Calculations on the (10-10) facet of potassium niobium chloride (K2NbCl6) in P-3m1, No. 164 (11.9 Å slab) with HISS+SOC yield a work function of 4.31 eV.